Computed values

| formula | system | method | remark | nuclear quadrupole coupling constant C_Q of ⁶⁷Zn [MHz] |
|---|---|---|---|---|
| InGaZnO4 with an amorphous structure | Zn atom (bonded to 4 O; 3.45 Å from the defect) at an O vacancy (charge +2; the missing O was bonded to 1 In, 1 Ga and 1 Zn; nearest metals Ga at 2.1 Å, Zn at 2.1 Å, In at 2.5 Å, Ga at 3.0 Å and Zn at 3.4 Å) | HSE06 on r2SCAN geometries | such values missed their lab check; a learned potential made the glass | -20.0 |